Calculated properties

Compound	Symmetry	System	Functional	Remark	Result
monoclinic Mo₂W	C2/m	ε_biax = +2% in the (001) plane, all other strains zero	PET-OMAD-S (machine-learned potential)	-	energy relative to the unstrained cell 22.46 meV/atom; mean in-plane stress, positive in tension 11.12 GPa
InGaSeTe	Ima2	-2.4% biaxial strain in the (001) plane	PBEsol	-	energy relative to the unstrained cell 6.359 meV/atom; mean in-plane stress, positive in tension -1.585 GPa
α-aluminium sulfide	-	ε_biax = +2% in the (0001) plane	PET-MAD-S 1.6 (machine-learned potential)	-	energy relative to the unstrained cell 3.676 meV/atom; mean in-plane stress, positive in tension 1.313 GPa
Sb3AsSe3	R3m	-2.4% uniaxial strain along [1-100]	LDA	-	energy relative to the unstrained cell 1.523 meV/atom; uniaxial stress, positive in tension -0.687 GPa
monoclinic Ti₃ZrSi₃Ge	Pm	ε_biax = -2.4% in the (001) plane	MACE-MPA-0 (machine-learned potential)	-	energy relative to the unstrained cell 13.81 meV/atom; mean in-plane stress, positive in tension -5.838 GPa
antifluorite sodium selenide	Fm3̄m	+1% axial strain in the [001] direction	MS2	-	energy relative to the unstrained cell 0.291 meV/atom; uniaxial stress, positive in tension 0.410 GPa
zinc-blende HgSe	F-43m	+2.4% biaxial strain in the (001) plane	LDA	-	energy relative to the unstrained cell 3.546 meV/atom; mean in-plane stress, positive in tension 0.864 GPa
cubic Si₇Ge	P4̄3m	ε_biax = -2.4% in the (001) plane	PET-MAD-S 1.6 (machine-learned potential)	-	energy relative to the unstrained cell 11.02 meV/atom; mean in-plane stress, positive in tension -3.730 GPa
orthorhombic CrWGe₂Si₂	Amm2	ε_biax = +2% in the (001) plane	r2SCAN+SOC	-	energy relative to the unstrained cell 14.07 meV/atom; mean in-plane stress, positive in tension 8.013 GPa
orthorhombic sodium hydroxide	Pbcm	ε_biax = +1.5% in the (010) plane, all other strains zero	MACE-MPA-0+D3(BJ) (machine-learned potential)	doubtful: it relaxed to a cell whose proportions differ from the given one's by over 8%	energy relative to the unstrained cell 1.453 meV/atom; mean in-plane stress, positive in tension 1.529 GPa
rhombohedral AlInAsSb	R3m	+6.75% [0001]/[112̄0] shear strain	PBEsol	-	energy relative to the unstrained cell 9.453 meV/atom; shear stress 1.570 GPa
monoclinic Zn₄MgCaAs₄	P2/m	ε_biax = -3.6% in the (001) plane	PBEsol	-	energy relative to the unstrained cell 21.63 meV/atom; mean in-plane stress, positive in tension -5.102 GPa
monoclinic Al₃In₂Y₃N₈	Cm	ε_biax = -1.6% in the (001) plane	PBEsol	-	energy relative to the unstrained cell 7.532 meV/atom; mean in-plane stress, positive in tension -6.319 GPa
monoclinic GeSi₅	C2/m	ε_biax = +2.4% in the (100) plane	PBEsol	-	energy relative to the unstrained cell 12.27 meV/atom; mean in-plane stress, positive in tension 3.882 GPa
Ge3Sb2Se3Te3	C2/m	+0.8% biaxial strain in the (001) plane	MACE-MPA-0 (machine-learned potential)	-	energy relative to the unstrained cell 0.952 meV/atom; mean in-plane stress, positive in tension 0.678 GPa
rhombohedral Zn₂SSe	R3m	+0.75% axial strain in the [11̄00] direction	Stillinger-Weber (force field)	-	energy relative to the unstrained cell 0.314 meV/atom; uniaxial stress, positive in tension 0.624 GPa